DFT results

Compound	Symmetry	Case	Theory	Remark	Result
Co1 Hf3 Ru2	P4/mmm	-	DFT-PBEsol	-	E_form -0.62 eV/atom
Cr1 Hf2 N3	Immm	(001) biaxial strain, ε = +1.5%	PBEsol+DMFT	-	largest local d moment surviving at long times in the paramagnet 2.511 μ_B; largest instantaneous d-shell magnetic moment 2.910 μ_B
Hg1 In4 S1 Sb4	R3m	+2% [1-100] uniaxial strain, lateral dimensions fixed	hybrid DFT (HSE06)	-	computed E_g (direct) 0.151 eV; strain energy per atom 2.234 meV/atom; uniaxial stress (+ tensile, − compressive) 1.060 GPa
Ba1 H6 Os1 Sr1	F-43m	-	DFT-PBEsol	-	mean electronic dielectric constant ε_∞ 4.552; long-wavelength index of refraction (isotropic average) 2.134; signed birefringence (n_ε − n_ω) 0.000
Ba2 Cu1 O6 Te1	I4/mmm	-	DFT-PBEsol	-	E_form -1.85 eV/atom
Co2 In1 Zn1	P4/mmm	-	DFT (r2SCAN)	-	transverse wave speed c_T in a polycrystalline solid 2.978 km s⁻¹; Debye temperature from elastic wave velocities 419.3 K
Al1 Ga3 N4	P-43m	(001) biaxial strain, ε = +2.4%	DFT (r2SCAN)	-	theoretical density 5.322 g/cm3; average distance from each atom to its closest neighbor 1.928 Å; shortest N–neighbor distance in the first coordination shell 1.905 Å; first-shell N bond distance (max.) 1.965 Å; strain along the (001) plane normal -2.765 %
O8 Pt1 S1 Se1	Cm	(010) biaxial strain, ε = -1.6%	r2SCAN+D3(BJ)	-	computed E_g (direct) 2.414 eV
GaAlS2Se	Cm	-	rVV10	-	hole effective mass (harmonic mean over directions) 1.025 m0; Hill-averaged shear modulus G_H 22.12 GPa; VRH-averaged elastic modulus E 55.17 GPa; Voigt-Reuss-Hill Poisson ratio ν_VRH 0.247; longitudinal wave velocity of the polycrystalline aggregate 4.391 km s⁻¹
LaScTa2O8	C2	on the lattice of LaLuTa2O8	hybrid DFT (HSE06)	-	computed energy band gap 5.29 eV
Al4 As1 P1 Sb2	Cm	-	DFT (LDA)	-	hole effective mass (harmonic mean over directions) 0.221 m0
Al6AsSb5	Pmm2	-	DFT-PBEsol	-	electron effective mass m* 0.18 m0
Al1 Li1 O4 Zn2	I-42m	-	DFT (r2SCAN)	-	a 4.483 Å; cell length c 8.678 Å; theoretical density 4.356 g/cm3; average distance from each atom to its closest neighbor 1.848 Å
S3 Se2 Te1 Zn6	P31m	-	DFT-PBEsol	doubtful	mean electronic dielectric constant ε_∞ 6.973; Tr(κ_L)/3 at 300 K 11.27 W m⁻¹ K⁻¹; in-plane (⊥ c) lattice thermal conductivity at 300 K 11.48 W m⁻¹ K⁻¹; c-axis lattice thermal conductivity at 300 K 10.83 W m⁻¹ K⁻¹; isotropic average of the lattice thermal conductivity tensor at 300 K in the absence of isotopic disorder 11.74 W m⁻¹ K⁻¹; long-wavelength index of refraction (isotropic average) 2.641
LuPdAs	Pnma	-	DFT-PBEsol	-	bulk modulus 127 GPa
Al2 Fe3 Mn1	Cmmm	-	rVV10	-	total magnetic moment per atom 0.27 Bohr magnetons per atom